Relaxed structures from a DFT study of C on Sb's site at the Sb core of the 30° Shockley partial in AlSb (F-43m)

They can include metastable forms and reference structures, such as a clean host or a free molecule. Learned potentials proposed many of the starting structures, and made any amorphous part.

The host after the guest has left (288 Al and 288 Sb atoms), relaxed in r2SCAN:
576
Lattice="23.3494 -21.4254 1.0394 22.1577 21.4254 -0.9375 0 0 17.4789" pbc="T T T"
Sb 13.615 10.237 -0.399
Al 16.157 11.12 -0.262
Al 31.304 11.146 -0.331
Sb 18.728 6.667 -0.21
Sb 26.318 6.662 -0.18
Al 21.26 7.55 -0.175
Al 28.833 7.55 -0.239
Sb 21.234 10.226 -0.19
Sb 28.8 10.225 -0.243
Al 23.76 11.115 -0.186
Sb 16.184 13.8 -0.233
Al 18.722 14.685 -0.156
Al 26.292 14.686 -0.181
Al 18.795 3.991 -0.136
Al 26.393 3.99 -0.12
Sb 23.77 13.793 -0.147
Sb 18.786 17.36 -0.063
Sb 26.344 17.367 -0.099
Al 24.03 0.427 0.035
Al 21.32 18.267 -0.036
Al 16.414 0.44 0.073
Sb 13.884 -0.478 0.193
Al 14.103 -3.148 0.304
Al 29.272 -3.129 0.253
Sb 31.917 -7.568 0.421
Sb 34.471 -3.918 0.415
Al 11.63 -6.703 0.507
Al 34.449 -6.621 0.523
Sb 11.595 -4.006 0.522
Sb 9.13 -7.615 0.642
Al 6.713 -3.17 0.767
Al 37.032 -3.074 0.91
Sb 6.976 -0.485 0.872
Al 4.444 0.443 1.01
Sb 44.856 -0.478 1.173
Al 42.372 0.442 1.237
Sb 4.64 3.116 1.31
Sb 37.206 -0.414 1.367
Al 7.196 3.994 1.375
Sb 7.25 6.676 1.482
Al 37.584 4.068 1.621
Sb 37.624 6.731 1.666
Al 9.798 7.539 1.694
Sb 12.404 3.036 1.848
Sb 35.077 3.248 1.809
Al 32.588 7.606 1.8
Sb 32.57 10.267 1.825
Al 12.348 11.164 1.76
Sb 14.903 6.654 1.873
Sb 30.096 6.667 1.937
Sb 17.43 10.229 1.935
Al 14.951 3.97 1.962
Al 30.161 3.99 2.003
Sb 22.531 6.661 2.015
Al 17.443 7.549 1.961
Al 25.052 7.544 2.005
Sb 25.015 10.217 1.995
Al 19.965 11.116 1.992
Al 27.533 11.099 1.951
Sb 19.982 13.794 2.03
Sb 27.52 13.769 1.992
Al 22.511 14.688 2.045
Sb 32.747 -0.463 2.116
Sb 20.085 3.104 2.064
Sb 27.655 3.096 2.069
Al 22.606 3.989 2.078
Sb 22.568 17.365 2.134
Al 25.092 18.276 2.103
Sb 17.761 -0.467 2.225
Sb 25.302 -0.469 2.228
Al 20.259 0.435 2.209
Al 27.814 0.423 2.184
Sb 20.397 -18.305 2.396
Al 22.916 -17.398 2.36
Sb 22.991 -14.723 2.441
Sb 22.932 -4.026 2.381
Al 17.882 -3.138 2.388
Al 25.454 -3.14 2.382
Al 12.671 0.418 2.437
Al 17.976 -13.816 2.508
Al 25.517 -13.826 2.453
Sb 25.548 -11.151 2.482
Sb 17.98 -11.145 2.539
Al 20.497 -10.259 2.487
Al 28.082 -10.268 2.532
Sb 20.473 -7.585 2.472
Sb 28.076 -7.591 2.5
Al 15.429 -6.723 2.534
Al 22.994 -6.699 2.452
Sb 15.382 -4.049 2.47
Sb 30.569 -4.021 2.479
Al 33.095 -3.087 2.531
Al 12.938 -10.306 2.635
Sb 12.928 -7.644 2.632
Al 30.609 -6.698 2.581
Al 35.062 0.708 2.615
Sb 33.171 -11.19 2.687
Sb 35.72 -7.564 2.74
Al 10.379 -3.291 2.826
Al 7.872 -6.778 2.856
Sb 7.869 -4.117 2.944
Al 38.269 -6.71 2.982
Sb 38.328 -4.031 3.072
Al 40.891 -3.155 3.173
Sb 3.116 -0.463 3.165
Al 8.009 0.475 3.184
Al 0.611 0.447 3.257
Sb 10.376 -0.673 3.441
Sb 41.152 -0.487 3.41
Al 38.655 0.384 3.513
Sb 8.466 3.104 3.582
Sb 38.807 3.084 3.752
Sb 11.069 6.615 3.919
Al 36.363 7.627 3.861
Al 11.059 3.916 3.954
Al 33.873 4.173 4.003
Sb 33.831 6.814 3.994
Al 13.608 7.546 4.029
Sb 13.615 10.241 3.97
Al 31.306 11.107 4.036
Al 28.832 7.547 4.128
Sb 28.794 10.216 4.126
Al 16.156 11.127 4.109
Sb 16.18 13.812 4.14
Sb 16.281 3.103 4.175
Sb 31.431 3.098 4.174
Al 18.806 4.001 4.23
Al 26.386 3.981 4.248
Sb 18.734 6.672 4.158
Sb 26.317 6.655 4.188
Al 21.263 7.552 4.193
Sb 21.234 10.226 4.178
Al 23.759 11.112 4.184
Sb 23.76 13.787 4.222
Al 18.722 14.691 4.219
Al 26.278 14.676 4.189
Al 31.528 0.402 4.326
Sb 23.872 3.094 4.275
Sb 18.785 17.369 4.319
Sb 26.305 17.352 4.271
Al 21.325 18.275 4.338
Sb 21.503 -0.461 4.423
Sb 29.029 -0.471 4.409
Al 16.576 0.446 4.418
Al 24.019 0.423 4.398
Sb 24.174 -18.301 4.53
Al 26.712 -17.399 4.539
Sb 14.122 -0.5 4.508
Al 19.148 -17.411 4.6
Sb 26.787 -14.722 4.631
Al 21.734 -13.834 4.636
Sb 24.265 -7.592 4.643
Sb 19.139 -4.021 4.586
Sb 26.737 -4.033 4.588
Al 21.653 -3.132 4.551
Al 29.262 -3.133 4.63
Sb 19.218 -14.732 4.674
Al 29.329 -13.845 4.703
Sb 21.756 -11.157 4.667
Sb 29.364 -11.159 4.726
Al 16.715 -10.257 4.73
Al 24.279 -10.267 4.666
Sb 16.687 -7.586 4.722
Al 19.201 -6.695 4.654
Al 26.793 -6.706 4.671
Al 14.145 -3.182 4.67
Sb 14.197 -11.132 4.828
Al 31.904 -10.266 4.848
Sb 31.919 -7.57 4.79
Sb 34.485 -3.919 4.78
Al 11.689 -6.885 4.869
Al 34.454 -6.624 4.89
Sb 11.717 -4.254 4.878
Sb 9.143 -7.658 5.01
Al 6.648 -3.159 5.14
Al 35.114 0.708 5.231
Al 37.067 -3.111 5.261
Sb 6.704 -0.467 5.297
Al 4.258 0.477 5.409
Sb 44.871 -0.467 5.552
Al 42.357 0.435 5.635
Sb 37.424 -0.485 5.72
Sb 4.613 3.133 5.689
Al 7.181 4.001 5.763
Al 37.607 4.071 5.949
Sb 7.242 6.68 5.864
Sb 37.631 6.732 6.013
Sb 35.118 3.224 6.131
Al 9.794 7.537 6.071
Al 12.347 11.163 6.131
Sb 12.443 3.063 6.195
Sb 14.915 6.672 6.237
Al 32.584 7.617 6.21
Sb 32.569 10.275 6.219
Al 14.972 3.995 6.321
Al 30.153 3.996 6.34
Sb 30.092 6.672 6.307
Al 17.452 7.557 6.328
Sb 17.434 10.234 6.303
Al 27.535 11.101 6.322
Sb 10.441 -0.681 6.367
Sb 20.082 3.104 6.438
Sb 27.649 3.096 6.438
Sb 22.531 6.661 6.386
Al 25.053 7.544 6.374
Sb 25.017 10.218 6.364
Al 19.968 11.116 6.361
Sb 19.985 13.792 6.398
Sb 27.525 13.773 6.357
Al 22.512 14.685 6.417
Sb 32.961 -0.403 6.472
Al 22.605 3.987 6.452
Sb 22.568 17.361 6.507
Al 25.091 18.27 6.483
Sb 25.278 -0.474 6.601
Al 12.824 0.437 6.625
Al 20.249 0.436 6.61
Al 27.777 0.424 6.576
Al 22.917 -17.403 6.73
Sb 22.928 -4.028 6.746
Sb 17.74 -0.459 6.66
Sb 20.394 -18.309 6.769
Sb 22.993 -14.726 6.812
Al 25.522 -13.833 6.822
Sb 20.472 -7.586 6.836
Al 22.992 -6.7 6.819
Sb 30.593 -4 6.844
Al 17.883 -3.132 6.773
Al 25.449 -3.142 6.752
Al 17.981 -13.813 6.87
Sb 25.552 -11.154 6.852
Sb 17.981 -11.144 6.901
Al 20.497 -10.258 6.853
Al 28.085 -10.264 6.9
Sb 28.086 -7.584 6.869
Al 15.425 -6.717 6.92
Al 30.621 -6.683 6.948
Sb 15.382 -4.042 6.869
Al 33.125 -3.052 6.889
Al 12.939 -10.299 7.049
Al 10.404 -3.296 6.987
Sb 33.17 -11.192 7.06
Sb 12.925 -7.637 7.082
Sb 35.716 -7.565 7.113
Al 7.878 -6.769 7.205
Sb 7.889 -4.104 7.272
Al 38.263 -6.707 7.361
Al 8.164 0.445 7.37
Sb 38.311 -4.026 7.467
Al 40.87 -3.142 7.55
Sb 3.097 -0.474 7.6
Al 0.61 0.449 7.659
Sb 41.064 -0.464 7.809
Sb 8.503 3.071 7.933
Al 38.557 0.468 7.958
Sb 38.787 3.145 8.133
Al 36.373 7.576 8.226
Al 11.08 3.9 8.313
Al 33.869 4.04 8.347
Sb 11.078 6.604 8.286
Sb 13.615 10.237 8.341
Sb 33.856 6.71 8.353
Al 13.613 7.542 8.399
Al 31.304 11.147 8.408
Sb 16.26 3.103 8.547
Sb 31.392 3.12 8.533
Sb 18.728 6.667 8.529
Al 28.833 7.55 8.5
Sb 21.234 10.226 8.549
Sb 28.8 10.225 8.497
Al 16.157 11.12 8.478
Sb 16.184 13.8 8.507
Al 31.605 0.458 8.615
Sb 23.881 3.097 8.646
Al 18.795 3.991 8.603
Al 26.394 3.989 8.619
Sb 26.318 6.662 8.559
Al 21.26 7.55 8.564
Al 23.76 11.115 8.554
Sb 23.77 13.793 8.592
Al 18.722 14.685 8.584
Al 26.292 14.686 8.559
Sb 26.344 17.366 8.641
Sb 29.095 -0.463 8.746
Sb 18.785 17.36 8.676
Al 21.32 18.267 8.704
Sb 21.53 -0.467 8.791
Al 16.415 0.44 8.812
Al 24.03 0.427 8.775
Sb 24.171 -18.299 8.905
Al 26.706 -17.394 8.921
Al 21.661 -3.138 8.923
Sb 13.885 -0.479 8.932
Al 19.149 -17.402 8.973
Sb 19.215 -14.723 9.045
Sb 26.785 -14.719 9.01
Al 21.734 -13.83 9.005
Sb 21.755 -11.153 9.036
Al 24.28 -10.263 9.033
Sb 24.266 -7.587 9.011
Al 19.209 -6.706 9.023
Al 26.796 -6.702 9.038
Sb 19.151 -4.033 8.955
Sb 26.742 -4.027 8.955
Al 14.104 -3.149 9.043
Al 29.272 -3.129 8.992
Al 29.324 -13.834 9.078
Sb 29.362 -11.152 9.098
Al 16.719 -10.275 9.099
Sb 16.698 -7.603 9.089
Sb 14.214 -11.189 9.195
Al 31.902 -10.262 9.217
Sb 31.917 -7.568 9.161
Al 11.63 -6.703 9.247
Sb 34.471 -3.917 9.155
Al 34.449 -6.621 9.262
Sb 11.596 -4.006 9.261
Sb 9.13 -7.615 9.381
Al 6.713 -3.169 9.506
Al 37.033 -3.074 9.65
Sb 6.975 -0.484 9.612
Al 4.443 0.443 9.749
Sb 44.855 -0.478 9.913
Al 42.371 0.442 9.976
Sb 4.639 3.117 10.05
Sb 37.206 -0.414 10.106
Al 7.196 3.993 10.114
Sb 7.251 6.676 10.222
Al 37.584 4.069 10.361
Sb 37.624 6.731 10.406
Al 9.798 7.539 10.433
Sb 35.076 3.249 10.548
Al 32.589 7.607 10.54
Al 12.348 11.165 10.499
Sb 12.404 3.038 10.588
Sb 14.903 6.654 10.612
Sb 32.57 10.267 10.564
Al 14.95 3.97 10.7
Al 30.161 3.991 10.742
Sb 30.096 6.667 10.676
Al 17.443 7.549 10.7
Al 25.052 7.544 10.744
Sb 17.43 10.228 10.675
Sb 25.015 10.217 10.734
Al 19.965 11.116 10.731
Al 27.533 11.099 10.691
Sb 27.52 13.769 10.731
Sb 20.085 3.104 10.804
Sb 27.655 3.096 10.809
Al 22.606 3.988 10.817
Sb 22.531 6.661 10.754
Sb 19.982 13.794 10.769
Al 22.511 14.687 10.785
Al 25.092 18.276 10.842
Sb 32.747 -0.463 10.855
Al 20.258 0.435 10.949
Al 27.814 0.424 10.924
Sb 22.568 17.365 10.873
Sb 17.76 -0.467 10.965
Sb 25.302 -0.47 10.968
Sb 20.397 -18.305 11.135
Al 22.916 -17.398 11.1
Sb 22.932 -4.026 11.12
Al 17.882 -3.138 11.128
Al 25.454 -3.14 11.122
Sb 22.991 -14.723 11.181
Al 17.976 -13.816 11.247
Al 25.517 -13.826 11.193
Sb 25.548 -11.151 11.222
Al 20.497 -10.259 11.226
Sb 20.473 -7.585 11.212
Sb 28.076 -7.591 11.24
Al 22.994 -6.7 11.191
Sb 15.382 -4.05 11.209
Sb 30.569 -4.021 11.218
Al 12.671 0.419 11.175
Sb 17.98 -11.145 11.278
Al 28.082 -10.268 11.272
Al 15.429 -6.723 11.273
Al 30.609 -6.698 11.32
Al 33.096 -3.087 11.27
Sb 33.171 -11.189 11.426
Al 12.938 -10.306 11.375
Sb 12.927 -7.644 11.372
Al 35.062 0.709 11.354
Sb 35.72 -7.564 11.479
Al 7.872 -6.778 11.594
Al 10.379 -3.291 11.564
Al 38.269 -6.71 11.721
Sb 7.869 -4.117 11.683
Sb 38.328 -4.032 11.812
Al 40.891 -3.155 11.912
Sb 3.116 -0.463 11.904
Al 8.01 0.476 11.923
Al 0.611 0.447 11.997
Sb 41.152 -0.487 12.149
Sb 10.376 -0.673 12.179
Al 38.655 0.384 12.253
Sb 8.467 3.104 12.322
Sb 38.807 3.084 12.492
Al 36.363 7.628 12.601
Al 11.06 3.917 12.694
Al 33.873 4.173 12.743
Sb 11.069 6.617 12.658
Sb 33.831 6.814 12.734
Sb 13.615 10.241 12.71
Al 13.609 7.547 12.769
Al 16.156 11.127 12.848
Al 31.306 11.107 12.776
Sb 16.28 3.103 12.914
Sb 31.431 3.099 12.914
Sb 18.734 6.672 12.898
Sb 26.317 6.655 12.928
Al 28.832 7.547 12.867
Al 21.263 7.552 12.933
Sb 21.234 10.226 12.917
Sb 28.794 10.217 12.865
Al 23.759 11.112 12.923
Sb 16.181 13.811 12.88
Al 26.278 14.676 12.929
Sb 23.872 3.094 13.015
Al 18.805 4 12.97
Al 26.386 3.981 12.988
Sb 23.76 13.787 12.961
Al 18.722 14.691 12.958
Sb 26.305 17.352 13.01
Sb 29.029 -0.471 13.148
Al 24.019 0.423 13.138
Al 31.528 0.402 13.065
Sb 18.785 17.368 13.058
Al 21.325 18.275 13.077
Sb 14.121 -0.5 13.246
Sb 21.503 -0.462 13.163
Al 16.575 0.446 13.158
Sb 24.174 -18.301 13.27
Al 19.148 -17.412 13.339
Al 26.711 -17.399 13.279
Sb 19.139 -4.022 13.326
Sb 26.737 -4.033 13.327
Al 21.653 -3.132 13.291
Sb 19.218 -14.732 13.414
Sb 26.787 -14.722 13.371
Al 21.734 -13.834 13.375
Al 29.329 -13.845 13.442
Sb 21.756 -11.157 13.406
Al 24.279 -10.267 13.405
Sb 24.265 -7.592 13.383
Al 19.202 -6.695 13.394
Al 26.793 -6.706 13.41
Al 14.144 -3.182 13.409
Al 29.262 -3.133 13.369
Sb 29.364 -11.159 13.466
Al 16.715 -10.257 13.47
Sb 16.687 -7.585 13.462
Sb 31.92 -7.57 13.529
Sb 34.485 -3.919 13.52
Sb 14.198 -11.132 13.567
Al 31.904 -10.265 13.588
Al 11.689 -6.884 13.608
Al 34.454 -6.624 13.629
Sb 11.715 -4.253 13.617
Sb 9.142 -7.657 13.749
Al 6.648 -3.159 13.879
Al 37.068 -3.111 14.001
Sb 6.706 -0.467 14.036
Al 35.114 0.708 13.97
Al 4.259 0.477 14.148
Sb 44.871 -0.468 14.292
Al 42.358 0.434 14.374
Sb 4.614 3.133 14.428
Sb 37.424 -0.485 14.459
Al 7.181 4.002 14.502
Sb 7.242 6.681 14.604
Al 37.607 4.071 14.689
Sb 37.631 6.732 14.753
Al 9.794 7.538 14.811
Sb 12.443 3.063 14.934
Sb 35.117 3.224 14.87
Al 32.584 7.617 14.949
Al 12.347 11.163 14.871
Sb 14.915 6.672 14.977
Sb 30.092 6.672 15.047
Sb 17.434 10.234 15.042
Sb 32.569 10.276 14.959
Sb 10.44 -0.681 15.106
Al 14.972 3.995 15.061
Al 30.152 3.996 15.08
Sb 22.531 6.66 15.125
Al 25.053 7.544 15.113
Al 17.452 7.557 15.068
Sb 25.017 10.218 15.104
Al 19.968 11.116 15.1
Al 27.535 11.101 15.061
Sb 19.986 13.792 15.138
Sb 27.525 13.773 15.096
Sb 32.961 -0.403 15.211
Sb 20.081 3.104 15.178
Sb 27.649 3.097 15.177
Al 22.605 3.987 15.191
Al 22.512 14.685 15.157
Sb 22.569 17.361 15.246
Al 25.091 18.27 15.223
Sb 25.278 -0.474 15.34
Al 20.248 0.436 15.349
Al 27.777 0.424 15.316
Sb 17.739 -0.46 15.4
Al 12.823 0.437 15.363
Sb 20.394 -18.309 15.508
Al 22.917 -17.403 15.469
Sb 22.928 -4.028 15.485
Al 17.882 -3.133 15.513
Al 25.449 -3.143 15.491
Sb 22.993 -14.726 15.551
Al 17.981 -13.813 15.61
Al 25.522 -13.833 15.561
Sb 25.552 -11.154 15.591
Sb 17.981 -11.144 15.641
Al 20.497 -10.259 15.593
Al 28.085 -10.264 15.639
Sb 20.473 -7.586 15.575
Sb 28.086 -7.584 15.608
Al 22.992 -6.7 15.559
Sb 15.381 -4.041 15.609
Sb 30.593 -3.999 15.584
Al 33.126 -3.052 15.628
Al 15.425 -6.717 15.66
Al 30.621 -6.682 15.688
Al 10.403 -3.296 15.727
Sb 33.17 -11.191 15.799
Al 12.939 -10.298 15.788
Sb 12.925 -7.636 15.821
Sb 35.716 -7.565 15.852
Al 7.877 -6.77 15.944
Sb 7.889 -4.104 16.011
Al 38.264 -6.707 16.101
Al 8.164 0.447 16.111
Sb 38.311 -4.026 16.207
Al 40.87 -3.143 16.289
Sb 3.098 -0.474 16.339
Al 0.611 0.448 16.398
Sb 41.064 -0.465 16.548
Al 38.557 0.468 16.698
Sb 8.503 3.072 16.673
Sb 38.787 3.144 16.873
Sb 11.078 6.604 17.026
Al 36.373 7.576 16.966
Al 11.081 3.9 17.053
Al 33.869 4.04 17.086
Sb 33.856 6.71 17.093
Al 13.613 7.542 17.138
Sb 16.26 3.103 17.286
Sb 31.392 3.119 17.273
Al 31.605 0.457 17.354
Sb 23.881 3.097 17.385
Sb 21.53 -0.467 17.53
Sb 29.095 -0.463 17.485
Sb 24.172 -18.299 17.644
Al 19.148 -17.402 17.712
Al 26.706 -17.395 17.66
Sb 26.784 -14.719 17.749
Al 21.734 -13.83 17.744
Sb 19.151 -4.033 17.694
Sb 26.742 -4.027 17.694
Al 21.661 -3.138 17.662
Sb 19.214 -14.723 17.784
Al 29.323 -13.834 17.817
Sb 21.755 -11.153 17.775
Sb 29.362 -11.152 17.837
Al 16.719 -10.275 17.838
Al 24.28 -10.263 17.772
Sb 16.698 -7.603 17.828
Sb 24.266 -7.587 17.751
Al 19.209 -6.706 17.762
Al 26.796 -6.702 17.777
Sb 14.214 -11.189 17.935
Al 31.902 -10.262 17.957
